compound  space group  system  theory  result
rhombohedral BiSbSeTe2  No. 160  sheet, 2-layer stack  PBE+D3(BJ)  cleavage energy 0.45 J/m2
monoclinic Ge4Si3  No. 8  neutral Ge(Si) defect (site 6 of 6), supercell of 42 atoms  GGA-PBEsol  mean outward shift of the defect site's first shell of neighbours 0.040 Å; largest shift of a host atom 0.046 Å
trigonal ordered Mg0.25Zn0.75O(11-20)  No. 156  6.4 Å thick layer  DFT-LDA  surface energy 1.34 J/m2
orthorhombic NbSi4Ti3  No. 47  neutral Ti(Si) defect (site 1 of 2), supercell of 32 atoms  GGA-PBEsol  density of states within about 0.4 eV of the Fermi level 0.692 states/eV per atom